* Ca2RhZn3 (space group R-3m): r2SCAN meta-GGA shear modulus 34 GPa, Young's modulus 88 GPa
* Sr2CaTi3O9 (space group P4/mmm), (110) slab: r²SCAN+rVV10 (remark: about 1.5 eV less on a face of like energy; the crystal distorts in a learned potential) semilocal electron affinity 4.22 eV, semilocal ionisation energy 6.51 eV
* TlGaTe2 (space group I4/mcm): HSE06 hybrid DFT theoretical band gap 0.92 eV; vs experiment: band gap 1.2 eV (indirect)
* NaBaNdWO6 (space group F-43m), (111) slab: r2SCAN meta-GGA (remark: perhaps lowered by a distortion) surface energy 1.22 J/m2
* CoAs2O6 (space group P-31m), neutral Va_O, oxygen-rich environment: r²SCAN+U formation energy 4.04 eV
* NaTlS3 (space group Cm): r²SCAN+rVV10 density 4.26 g/cm³, energy above competing phases 53 meV/atom, cohesive energy 3.05 eV/atom
* LaPd3Pt2 (space group Cmmm), (201) slab: r2SCAN meta-GGA work function 4.35 eV
* NaMo6Se8 (space group R-3): r2SCAN meta-GGA net magnetic moment 0.00 μB/atom